First-principles data

Q: What does DFT-r2SCAN give for Sc₂Zr₂Ta₇C₉ (space group P1̄)?
A: The magnetic moment is 0.00 Bohr magnetons per atom.

Q: What does DFT-r2SCAN give for WNiCu2 (space group P-3) (remark: the magnetic order is undecided)?
A: The magnetic moment is 0.00 Bohr magnetons per atom.

Q: What does DFT-r2SCAN give for CdTeO₂F₂ (space group P2/c)?
A: The magnetic moment is 0.00 Bohr magnetons per atom.

Q: What does DFT (LDA) give for VPdAu (space group Imm2)?
A: The magnetic moment is 0.00 Bohr magnetons per atom.

Q: What does DFT-r2SCAN give for TcFe₂B (space group Cmcm)?
A: The magnetic moment is 0.00 Bohr magnetons per atom.

Task: estimate the r2SCAN+U result for Ti₂NbO₅ (space group Pc).
Answer: magnetic moment 0.00 Bohr magnetons per atom

Task: estimate the DFT-HSE06 result for Ag₃B₇O₁₃Cl (space group F4̄3c).
Answer: magnetic moment 0.00 Bohr magnetons per atom

Task: estimate the r2SCAN+U result for Ru₂VO₄F₂ (space group Pmn2₁) (remark: the magnetic order is undecided).
Answer: magnetic moment 0.00 Bohr magnetons per atom

Task: estimate the r2SCAN+U result for AgCuRhTiO4 (space group P2/m).
Answer: magnetic moment 0.00 Bohr magnetons per atom

Q: What does DFT-r2SCAN give for Ba2Si(BF4)2F6 (space group R3)?
A: The magnetic moment is 0.00 Bohr magnetons per atom.

Q: What does r2SCAN+rVV10 give for YNi4PSe4 (space group R3) (remark: the magnetic order is undecided)?
A: The magnetic moment is 0.09 Bohr magnetons per atom.

Task: estimate the DFT-r2SCAN result for Ga₅Ge₂ (space group Pnma).
Answer: magnetic moment 0.00 Bohr magnetons per atom

Q: What does DFT-r2SCAN give for Ba₃MoOSe₄ (space group Cm)?
A: The magnetic moment is 0.00 Bohr magnetons per atom.

Q: What does DFT-r2SCAN give for Be2AlPN4 (space group P-4m2)?
A: The magnetic moment is 0.00 Bohr magnetons per atom.

Q: What does DFT-r2SCAN give for Pt₄AsS₃ (space group P4̄2m)?
A: The magnetic moment is 0.00 Bohr magnetons per atom.

Task: estimate the DFT-r2SCAN result for ZnGeSiO5 (space group Pnnm).
Answer: magnetic moment 0.00 Bohr magnetons per atom

Q: What does DFT-r2SCAN give for Mn₃Si (space group Pm3̄n) (remark: the magnetic order is undecided)?
A: The magnetic moment is 0.00 Bohr magnetons per atom.

Q: What does DFT-r2SCAN give for SnPO₃Cl₃ (space group P1̄)?
A: The magnetic moment is 0.00 Bohr magnetons per atom.

Task: estimate the DFT-PBEsol result for YCo₃Al₂ (space group P6/mmm) (remark: the magnetic order is undecided).
Answer: magnetic moment 0.00 Bohr magnetons per atom

Task: estimate the HSEsol result for Rb₂SbCl₆ (space group P4/mmm).
Answer: magnetic moment 0.00 Bohr magnetons per atom

Q: What does r2SCAN+rVV10 give for SrGe₂ (space group P3̄m1)?
A: The magnetic moment is 0.00 Bohr magnetons per atom.

Q: What does r2SCAN+rVV10 give for NbCo₂P₃ (space group P6̄m2)?
A: The magnetic moment is 0.00 Bohr magnetons per atom.

Task: estimate the DFT-r2SCAN result for AlRuVO₅ (space group P2₁/c).
Answer: magnetic moment 0.00 Bohr magnetons per atom

Task: estimate the r2SCAN0 result for cristobalite-type BPO₄ (space group I4̄).
Answer: magnetic moment 0.00 Bohr magnetons per atom